DFT results

crystal	space group	functional	result
Co2FeAl	P4/mmm	EAM (force field)	shear modulus (Hill average) 60.42 GPa; Young's modulus (Hill average) 158.3 GPa; elastic constant C11 185.0 GPa; elastic constant C12 130.7 GPa; elastic constant C13 115.6 GPa; elastic constant C33 165.5 GPa
Pd4Ni2Si3	Amm2	MACE-MPA-0 (machine-learned potential)	shear modulus (Hill average) 57.66 GPa; Young's modulus (Hill average) 155.3 GPa